We ran r2SCAN on ScNiSn [P-62m] and found that its reflectance (450 nm) is 49 %, its reflectance (550 nm) is 50 %, its reflectance (633 nm) is 53 % and its reflectance (650 nm) is 53 %.
We ran r2SCAN on CaZn₈ [I4/mmm] and found that its reflectance (450 nm) is 78 %, its reflectance (550 nm) is 80 %, its reflectance (633 nm) is 83 % and its reflectance (650 nm) is 83 %.